Calculated properties

formula & space group & theory & result \\
\hline
K5NaCe2(SO4)6 & C2/m & r2SCAN+U & S–O nearest-neighbor distance 1.46 Å; Na–O nearest-neighbor distance 2.33 Å; Ce–O nearest-neighbor distance 2.49 Å; K–O nearest-neighbor distance 2.70 Å \\
Cd3 Gd1 & No. 194 & DFT (r2SCAN) & absorption cross section per unit volume of a small sphere in water from 400 to 700 nm 22 μm²/μm³; absorption cross section per unit volume of a small sphere in water from 700 to 1350 nm 4.9 μm²/μm³ \\